Calculated properties

We ran r²SCAN on an O atom (bonded to 1 In, 1 Ga and 1 Zn at 1.84 to 2.15 Å) in amorphous InGaZnO4 of low density (5.53 g/cm³) (defect-free, quenched sample 4) (remark: such values missed their lab check; a learned potential made the glass) and found that its quadrupole coupling C_Q of ¹⁷O is 5.62 MHz and its field-gradient asymmetry η is 0.47.